Simulation summary

Calculations on hexagonal Sc3PtRh2Ga3 (space group P-62m) with hybrid DFT (HSE06) (remark: doubtful: it includes the strain energy of another functional's geometry) yield a formation energy per atom of -1.1 eV/atom.